DFT results

single gold adatom at the B-type step edge, with its triangular microfacet, on aluminum (111)
functional: RPBE
remark: the same calculation in r2SCAN+rVV10 missed its lab check on metal adatoms
step-foot adsorption energy, E<sub>ads</sub> = E(slab+atom) − E(slab) − E(atom): -3.409 eV